Calculated properties

With r²SCAN+rVV10, we obtain for Cu_4 supported on CH3-passivated Si(111), every top-layer Si atom capped by a single CH3 (lowest-energy isomer identified, without surface reaction) (remark: this method missed its lab check) an energy per atom relative to the bulk metal of 2.19 eV, a binding energy per atom against free atoms (positive if bound) of 1.95 eV and an energy to split into adsorbed clusters of 2 and 2 atoms of 1.72 eV.